Simulation summary

Task: estimate the r2SCAN+rVV10 result for spinel CdAl2O4.
Answer: magnetic moment 0.0 μB/atom

Q: What does optB86b-vdW give for Tl2SiS3 (space group P-1)?
A: The magnetic moment is 0.0 μB/atom.

Q: What does r2SCAN meta-GGA give for Mn31MoN32 (space group I4/mmm)?
A: The magnetic moment is 0.0 μB/atom.

Task: estimate the r2SCAN+rVV10 result for Gd5Y3O12 (space group I212121) (remark: the magnetic order is undecided).
Answer: magnetic moment 0.3 μB/atom